compound, symmetry, functional, largest Brillouin scattering figure of merit n⁷p²/ρv [10⁻⁹ m² s/kg], pressure coefficient of the mean refractive index [10⁻³ per GPa], largest stress-optical coefficient [per TPa], maximum M2 (longitudinal acoustic mode) [10⁻¹⁵ s³/kg]
HgZn(AsO4)(OH), Pnma, r²SCAN+rVV10, 161.5, 5.43, 6.53, 4.90
Na2LiRhH6 (sodium lithium rhodium hydride), "P-3m1, no. 164", r²SCAN+rVV10, 270, 24.58, 22.44, 11.73
Na4Li2PbO5, I4mm, r²SCAN+rVV10, 41.3, -2.11, 9.3, 1.91
hexagonal LaBr3, P63/m, r²SCAN+rVV10, 356.4, 23.85, 8.37, 24.1
SrZnSnSe4 (strontium zinc tin selenide), "Ama2, no. 40", r²SCAN+rVV10, 1616, 33.66, 24.06, 52.98
Tl2GeI4, "P-62m, no. 189", r²SCAN+rVV10, 2733.3, 77.95, 45.84, 206.3
trirutile ZnSb2O6, -, r²SCAN+rVV10, 209.1, -4.25, 7.3, 3.41
CuInAl4S8 (copper indium aluminum sulfide), "R3m, no. 160", r²SCAN+rVV10, 66.9, 1.06, 11.6, 0.60